Calculated properties

| Compound | Case | Theory | Remark | ¹¹⁵In C_Q [MHz] |
|---|---|---|---|---|
| InGaZnO4 in the amorphous state | In atom (bonded to 5 O; to 6 O without the defect; 2.46 Å from the defect) at an O vacancy holding one H (charge -1; as H on metal; the missing O was bonded to 2 In and 2 Zn; nearest metals In at 2.0 Å, Zn at 2.0 Å, In at 2.5 Å, Zn at 2.8 Å and Ga at 3.6 Å) | LAK on r²SCAN geometries | such values missed their lab check, which had only other elements; a learned potential made the glass; it may ionize in a larger cell; metals trap two of the electrons, and in HSE06 such forms are almost never as stable as charge +1; the sign means little, as η is near 1 | 242 |